Calculated properties

compound, space group, method, mean atoms-in-molecules (AIM) basin volume for Ca [Å^3], mean atoms-in-molecules (AIM) basin volume for La [Å^3], mean atoms-in-molecules (AIM) basin volume for Pd [Å^3], mean atoms-in-molecules (AIM) basin volume for Pt [Å^3]
CaLaPdPt, F4̄3m, DFT-r2SCAN, 13.3, 21.1, 26.7, 30.5